Calculated properties

ωB97M-V/SMD//B3LYP-D4 run on second transition state in the aqueous cleavage of the Si-Ge bond of SiH2(GeH3)-GeH3 (a cluster model of SiGe) by water (helped by F⁻), 3 further explicit waters, etchant at 1 mol/L, direct path with no adduct; at this point: H transfer finished: central Si atomic charge (IAO) = 0.89 e, intrinsic atomic orbital (IAO) charge of the departing germanium = -0.09 e
ωB97M-V/SMD//B3LYP-D4 run on second intermediate in the aqueous cleavage of the Si-Si bond of Si(SiH3)2(OH)-SiH3 (a cluster model of silicon) by F⁻, no further explicit waters, etchant at 1 mol/L, associative path; at this point: with the bond broken and a new group on the center finished: central Si atomic charge (IAO) = 1.10 e, intrinsic atomic orbital (IAO) charge of the departing silicon = -0.24 e, Wiberg bond index of the newly formed Si–F bond = 0.58
ωB97M-V/SMD//B3LYP-D4 run on third transition state in the aqueous oxidation of the Si-Sn bond of SiH2(OH)-SnH3 (a cluster model of SiGeSn) by HO2⁻, 3 further explicit waters, etchant at 1 mol/L, multistep oxidation; at this point: Sn-O forms and O-O breaks finished: central Si atomic charge (IAO) = 1.37 e, intrinsic atomic orbital (IAO) charge of the departing tin = -0.15 e
ωB97M-V/SMD//B3LYP-D4 run on second intermediate in the aqueous oxidation of the Si-Sn bond of SiF3-SnH3 (a cluster model of SiGeSn) by HO2⁻, 3 further explicit waters, etchant at 1 mol/L, multistep oxidation; at this point: with the bond broken and a new group on the center finished: central Si atomic charge (IAO) = 2.11 e, intrinsic atomic orbital (IAO) charge of the departing tin = -0.08 e, Wiberg bond index of the newly formed Si–O bond = 0.89
ωB97M-V/SMD//B3LYP-D4 run on third transition state in the aqueous cleavage of the Si-Si bond of SiH2(OH)-SiH2SiH3 (a cluster model of silicon) by OH⁻, 3 further explicit waters, etchant at 1 mol/L, associative path; at this point: H transfer finished: central Si atomic charge (IAO) = 1.35 e, intrinsic atomic orbital (IAO) charge of the departing silicon = -0.10 e
ωB97M-V/SMD//B3LYP-D4 run on the second transition state in the aqueous cleavage of the Si-H bond of SiH(SiH3)2-H (a cluster model of silicon) by NH3, 3 further explicit waters, etchant at 1 mol/L, direct path with no adduct; at this point: H transfer finished: central Si atomic charge (IAO) = 0.53 e, intrinsic atomic orbital (IAO) charge of the departing hydrogen = -0.47 e
ωB97M-V/SMD//B3LYP-D4 run on third transition structure along the Si–N scission pathway for the aqueous reaction of HCl with silicon nitride modeled as a SiF3-NHSiH3 cluster, 3 further explicit waters, etchant at 1 mol/L, its parts already together, associative path; at this point: Si-Cl forms and Si-N breaks finished: central Si atomic charge (IAO) = 2.04 e, intrinsic atomic orbital (IAO) charge of the departing nitrogen = -1.05 e, WBI(Si–Cl, forming) = 0.26
ωB97M-V/SMD//B3LYP-D4 run on intermediate in the aqueous cleavage of the Si-Si bond of Si(SiH3)(OH)2-SiH3 (a cluster model of silicon) by water, 3 further explicit waters, in pure water, direct path with no adduct; at this point: with the bond broken and a new group on the center finished: central Si atomic charge (IAO) = 1.53 e, intrinsic atomic orbital (IAO) charge of the departing silicon = -0.22 e
ωB97M-V/SMD//B3LYP-D4 run on third intermediate in the aqueous cleavage of the Si-Si bond of SiH-Si across the dimer of a nine-atom cage cut from Si(100) and capped with H (a cluster model of silicon) by F⁻, 3 further explicit waters, etchant at 1 mol/L, associative path; at this point: with the bond broken and a new group on the center finished: central Si atomic charge (IAO) = 0.73 e, intrinsic atomic orbital (IAO) charge of the departing silicon = -0.41 e
ωB97M-V/SMD//B3LYP-D4 run on second transition state in the aqueous cleavage of the Si-Si bond of SiH3-SiH3 (a cluster model of silicon) by NH3, 3 further explicit waters, etchant at 1 mol/L, direct path with no adduct; at this point: 2 H transfers finished: central Si atomic charge (IAO) = 0.94 e, intrinsic atomic orbital (IAO) charge of the departing silicon = 0.01 e
ωB97M-V/SMD//B3LYP-D4 run on the second intermediate in the aqueous cleavage of the Si-H bond of SiH2(SiH3)-H (a cluster model of silicon) by OH⁻, 3 further explicit waters, etchant at 1 mol/L, associative path; at this point: with the bond broken and a new group on the center finished: central Si atomic charge (IAO) = 0.85 e, intrinsic atomic orbital (IAO) charge of the departing hydrogen = -0.51 e, Wiberg bond index of the newly formed Si–O bond = 0.78
ωB97M-V/SMD//B3LYP-D4 run on fourth transition state in the aqueous cleavage of the Si-O bond of SiF3-OSiH3 (a cluster model of SiO2) by HF with HCl, 3 further explicit waters, etchant at 1 mol/L, its parts already together, associative path; at this point: Si-O breaks and H transfer finished: central Si atomic charge (IAO) = 2.08 e, intrinsic atomic orbital (IAO) charge of the departing oxygen = -0.85 e